[LC-ωPBE] SiO2 on Si0.5Ge0.5(001) strained to Si, Si dangling bond (backed by two Si and one Ge, a model of the Pb1 centre) near the interface, 1.0 Å into the Si0.5Ge0.5 from interface 1, total charge 0, reaction: Si• + H2O → Si-OH + H (remark: one path at one site in one model; the bonds that change differ from those named; the released atom ends up bonded, not free; an end point may not be fully relaxed; the products have a lower arrangement; the end differs between HSE06 and r2SCAN; not checked against measurements): energy of the final state relative to the neutral dangling bond alone and H2O in the gas = 0.38 eV